Simulation summary

According to SevenNet-l3i5 (machine-learned potential), ordered Cs0.5K1.5TeCl4I2 (space group P-4m2, No. 115) (remark: doubtful: the cell and its end members may not have kept one structure) has an enthalpy of mixing ΔH_mix from the I4/mmm end members Cs2TeCl4I2 and K2TeCl4I2 of 2.452 meV atom⁻¹.